Simulation summary

The etch step (*O)SiF3 + HF(g) → *OH + SiF4(g) (HF breaking the last Si-O back bond; once the site has reacted with 2 HF) on amorphous SiO2 surface bearing 4.1 OH per square nanometre (bonded neighbors of one Si in the initial state: F (1.56 Å), F (1.57 Å), F (1.57 Å), O (1.60 Å), lateral cell area 1.45 nm²) was studied in transition-state theory on r2SCAN+rVV10 (remark: this method missed its lab check on barriers; a lower path may exist; one patch of a glass that a learned potential made; one site of one small amorphous model; the surface is metastable, as it has a lower form), where its log10 of the rate constant (s⁻¹) from the adsorbed state at 25 °C equals -8.9, its log10 of the rate constant (s⁻¹) from the adsorbed state at 250 °C equals 0.1 and its log10 of the rate constant (s⁻¹) from the adsorbed state at 600 °C equals 4.9.

Within ωB97X-D3(BJ), the gas-phase oxidative addition Rh(hfac)(CO)2 + CH3CH2I → Rh(C2H5)(hfac)I(CO)2 (hfac: hexafluoroacetylacetonate) is found to have an activation entropy at 298 K and 1 bar relative to the separated reactants on the singlet surface of -170.3 J/(mol K) and a change in zero-point energy on going from the free reactants to the singlet transition state of -4.3 kJ/mol.

Within hybrid DFT (HSE06), the F_{O}–Hf_{Y} pair in cubic yttrium oxide (Ia-3) (charge -1, spin 1/2, on the Y site with 6 O at a mean 2.28 Å, about C1 symmetry, nucleus: O with 4 Y at 2.22 to 2.30 Å, 4.07 Å from the atom with the most spin) is found to have an isotropic part of the ¹⁷O hyperfine tensor of -17.3 MHz, a ¹⁷O anisotropic HFCC A_aniso (A∥ = A_iso + 2A_aniso) of -3.78 MHz, an eQV_zz/h at the ¹⁷O nucleus of 0.93 MHz, an EFG asymmetry parameter η of 0.79, a Voronoi spin population of the atom of 0.070 electrons and an integrated s spin density inside the atomic PAW sphere of 0.002 electrons.

an N vacancy with added 2 H near the interface of Al2O3 on GaN(0001) (4.1 Å into the GaN from interface 1, the Ga face, (0001), of GaN against Al2O3) was studied in hybrid DFT (HSE06) (remark: one site in one model; a metastable level; this method missed its lab check), where its Et − Ev (+3/+2), GaN equals 1.82 eV, its Et − Ev (+2/+1), GaN equals 0.00 eV and its Et − Ev (0/-1), GaN equals 3.04 eV.

Within hybrid DFT (HSE06), a V_Si(H)_3 complex in the near-interface region of HfSiO4 on Si(001) (d = 3.1 Å into Si, interface 1: upper Si(001)/HfSiO4) (remark: one site in one model) is found to have a spin-only total magnetic moment of the supercell, charge state -1 of 0.00 μ_B.

CH3CHOH* on Rh(111) at an EtCp precoverage of 1.9 nm⁻² (surface cell area 1.57 nm²) was studied in rev-vdW-DF2, where its net charge of the adsorbed species by Bader analysis equals -0.14 e, its adsorption-induced work function change equals 0.00 eV and its highest harmonic wavenumber of the adsorbate equals 3407 cm⁻¹.

Within hybrid DFT (HSE06), the N_{O}–H_{i} pair in c-indium oxide (total magnetization (μB): 1 for q = +3, 0 for q = +2, metastable minimum for q = +3) (remark: it has rearranged away from the named sites; one charge is never the lowest (negative U); the pair isn't bound at some charges; the host also self-traps holes; such energies were too low in their lab check) is found to have a vertical excitation energy from the VBM to the defect level, initial charge state +3 of 1.99 eV.

P_{N} in monoclinic Al7BN8 (Cm) (ordered alloy, 2a site coordinated by 1 B and 3 Al at an average distance of 1.83 Å) was studied in DD-RSH-CAM (remark: this charge state isn't settled), where its shortest P–B separation, defect charge 0 equals 1.94 Å, its displacement of P from the lattice site in charge state 0 equals 0.03 Å, its shortest P–B separation, defect charge -2 equals 1.95 Å and its displacement of P from the lattice site in charge state -2 equals 0.03 Å.

Within HISS, an extra oxygen atom in an interstitial position near the SiO2/SiC(11-20) boundary (4H polytype) (1.4 Å into the 4H-SiC from interface 1, bonded to 2 Si at charge +2, bonded to 3 Si at charge -2) (remark: one site in one model; includes a wider rearrangement of the stack; its rebonding leaves an atom further out short of a bond; the defect moves or rebonds away from this site; the same calculation in HSE06 missed its lab check) is found to have a thermodynamic charge-state transition energy (+2/+1) measured from the valence band top of 4H-SiC of 0.09 eV and a thermodynamic charge-state transition energy (+1/0) measured from the valence band top of 4H-SiC of 1.33 eV.

An O atom (bonded to 2 Ga and 1 Zn; 3.24 Å from the defect) at interstitial H (charge +1; as a hydroxyl; nearest metals Ga at 2.4 Å, Zn at 2.6 Å, Zn at 2.6 Å, Ga at 2.6 Å and Zn at 2.7 Å) in amorphous oxide of Ga and Zn in the atomic ratio 1:1 was studied in HSE06 on r2SCAN geometries (remark: such values missed their lab check; a learned potential made the glass), where its ¹⁷O QCC (C_Q) equals 5.56 MHz.

Within PBE0-D3(BJ)//ωB97X-D3(BJ), the gas-phase ligand-exchange reaction SiHCl2CH2CH3 + Zn(C2H5)2 → SiCl2(CH2CH3)2 + ZnH(C2H5) (remark: not checked against measurements) is found to have an enthalpy of activation at 298 K (singlet pathway, from separated reactants) of 97.1 kJ/mol.

Within DFT (r2SCAN), Na_{Pd} in hexagonal palladium silicide (Pd2Si) (P-62m) (energetically preferred site among the inequivalent ones) is found to have a net Bader charge of sodium of 0.79 e, a local magnetic moment on Na of 0 μ_B, a defect relaxation volume of 5.1 Å3, a closest Na-Pd contact of 2.78 Å and a closest Na-Si contact of 2.80 Å.

substitutional S on Rh sites at the RhAl(110)/O-terminated α-quartz SiO2(0001) coincidence interface (areal solute density 1/1.25 nm⁻², commensurate 10:6 surface cells, θ = 0°, ε(SiO2) = 0.9%, -1.1%) was studied in DFT (PBEsol) (remark: the same calculation in r2SCAN missed its lab check; an idealized interface, with no sites tried inside the SiO2; the partner has distorted; the fracture surfaces are metastable; the conductor would break within itself first; the bare oxygen-rich face may have a lower form), where its Rice-Wang ΔW_sep per solute, solute retained on the cleaved RhAl surface (< 0 embrittling) equals -0.88 eV.

an extra B atom in amorphous Al60Ti40 (in one cell, at the most stable site, with nearby atoms Al 2.19, Al 2.23, Ti 2.31, Ti 2.32, Al 2.37, Ti 2.38, Ti 2.60 Å away) was studied in DFT (r2SCAN) (remark: a learned potential made the glass), where its QTAIM charge on B equals -2.56 e, its approx. partial volume V_B equals 0.7 Å3, its change in net moment of the cell on inserting boron equals -0.85 μ_B and its greatest distance moved by a host atom (one of the titanium atoms) equals 0.37 Å.

Within ωB97M-V/SMD//B3LYP-D4, wet-chemical oxidation of the Si-Si bond in the native-oxide-on-silicon model cluster SiH(OSiH3)2-SiH3 by aqueous H2O2 containing HF (extra explicit H2O: 3, etchant: 1 M and preassociated, oxidation: single-step) (remark: this method missed its lab check) is found to have a G(reactant complex) − G(separated reactants) at 25 °C of 35.1 kJ/mol, a transition-state Gibbs free energy relative to separated reactants, formation of 2 Si-O bonds with Si-Si and O-O cleavage and 4 H transfers at 25 °C of 108.5 kJ/mol and a G(product complex) − G(separated reactants) at 25 °C of -526.9 kJ/mol.

MoO2I2 adsorbed on the Mo(110) surface precovered with 5.3 × 10^14 I atoms/cm² (surface cell area 1.12 nm²) was studied in RPBE//rev-vdW-DF2 (remark: the same calculation in rev-vdW-DF2 missed its lab check on clean surfaces; the layer rearranges into a higher form than its reference, and a lower one may exist), where its adsorption energy (negative values indicate binding) equals -0.36 eV.

Within optB88-vdW//rev-vdW-DF2, the reaction Ru(EtCp)(dmpd)* → Ru(EtCp)* + dmpd* on Ru(0001) precovered with 3.8 NH per nm² (1.59 nm² cell, dmpd: 2,4-dimethylpentadienyl) (remark: the same calculation in rev-vdW-DF2 missed its lab check on clean surfaces' barriers; the barrier may be too high, as the path starts above the reactants' lowest state; the path may rise further; only an estimate, as no saddle converged) is found to have a barrier height from the adsorbed reactant to the transition state of 1.67 eV and a saddle-point energy with respect to the gaseous reactant of 0.72 eV.

Within HSE06-D3(BJ)//r2SCAN+rVV10, the etch step (*Ge)(*GeH)2GeCl + Cl2(g) → (*Ge)(*GeH)GeCl2 + *GeHCl (Cl2 breaking the Ge-Ge chain bond) on Ge(110) surface with each topmost Ge atom bonded to one H atom (1.36 nm² surface cell) (remark: its k-points omit Γ, so the gap may be too wide) is found to have a computed gap between the highest occupied and lowest unoccupied levels of the thin slab before reaction, including surface states of 2.47 eV, a highest occupied level of the slab relative to the vacuum level before reaction of -5.37 eV and a vacuum-aligned LUMO level of the starting slab of -2.90 eV.

Within rev-vdW-DF2, the band of the symmetric Al-F stretch of F bonded to two Al (mixed with the skeletal bend at Al bonded to three F and three O; one mode per cell) on fluorinated α-Al2O3(0001), with 15.3 bridging F per nm² (cell area 1.4 nm²) is found to have an average length of the bonds undergoing the stretching vibration of 1.793 Å.

Within ωB97X-D3(BJ), the reactant complex of the gas-phase protolysis Cu(dmap)2 + CH3OH → Cu(CH3O)(dmap) + Hdmap (doublet; Hdmap: 1-dimethylamino-2-propanol, dmap: 1-dimethylamino-2-propoxide) is found to have a S_rel (298 K, 1 bar, separated reactants as zero) of -153.6 J/(mol K), a q_Hirshfeld (first reactant fragment) of 0.10 e and a Nα − Nβ on the first reactant fragment of 1.00.

Within rev-vdW-DF2, AlH(CH3) on the Al-precovered (15.8 atoms nm⁻²), Al/Rh-terminated RhAl(110) surface (surface cell area 1.01 nm²) (remark: this method missed its lab check on clean surfaces; the surface itself rearranges; an adsorbed state may be short-lived; a bond is so stretched that an adsorbate may be little more than its pieces; the clean surface was searched harder than the layer) is found to have a change in adsorption energy relative to the clean surface (positive = weaker binding) of 1.42 eV.

Within hybrid DFT (HSE06), Ni_{Zr} in monoclinic zirconia (overall spin moment 1 μB when the defect charge is -1, 2 μB when it is -2) (remark: such barriers missed their lab check, and real ones can be far lower) is found to have a classical thermal barrier for electron capture from the 1D configuration-coordinate model, starting charge state -1 of 1.34 eV and an Eb (Marcus), electron capture, q = -1 of 1.60 eV.

An O atom (bonded to 2 Ga and 1 Zn; 3.90 Å from the defect) at interstitial H (charge -1; as a hydroxyl; nearest metals Ga at 2.5 Å, Zn at 2.6 Å, Ga at 2.7 Å, Zn at 2.8 Å and Ga at 3.0 Å) in amorphous Ga-Zn oxide (Ga:Zn = 5:1) was studied in HSE06 on r2SCAN geometries (remark: such values missed their lab check; a learned potential made the glass; metals trap two of the electrons), where its ¹⁷O QCC (C_Q) equals 5.96 MHz.

Within DFT (r2SCAN), an O atom (bonded to 2 In and 2 Zn; 3.50 Å from the defect) at interstitial H (charge -1; as H on metal; nearest metals Zn at 1.6 Å, Zn at 1.7 Å, In at 2.9 Å, In at 3.3 Å and Zn at 3.6 Å) in amorphous oxide of In and Zn in the atomic ratio 2:1 (remark: not checked against measurements; a learned potential made the glass; usually not the lowest form at this charge; includes a lasting rearrangement of the glass; without the cell's charged background, about 0.2 eV higher per unit of positive charge; with the core hole its sign may differ) is found to have an initial-state O 1s core-level shift (CLS) from the mean O binding energy in the defect-free film of 0.04 eV and an initial-state contribution to the O 1s binding energy shift, referenced to the same atom with no defect present of -0.17 eV.